Computed values

formula & space group & method & remark & total energy minus that of the I4/mmm configuration in which 100% of pairs are unlike [meV/atom] \\
\hline
CoNiAgAl3 & P4mm & SCAN & doubtful: it includes the strain energy of another functional's geometry & -34.78 \\
Sc3IrRhPb & P4mm & PET-OMat-S (machine-learned potential) & - & 10.99 \\